Computed values

| Formula | Case | Theory | Remark | Total energy minus that of the polar structure [meV per 5-atom cell] |
|---|---|---|---|---|
| an α-In2Se3-type monolayer of In2S3 | in a form with sixfold metals and the middle anion moved along a lattice vector, on the polar form's lattice | DFT-PBEsol | not checked against measurements | -27.46 |
| an α-In2Se3-type monolayer of In2Se3 | in a form with sixfold metals and the middle anion centred (AbCaB), on its own relaxed lattice | DFT (r2SCAN) | not checked against measurements | 111.42 |
| an α-In2Se3-type monolayer of Ga2S3 | in a form that is polar, but stacked as AbBaC, on the polar form's lattice | r2SCAN+rVV10 | not checked against measurements | 5.51 |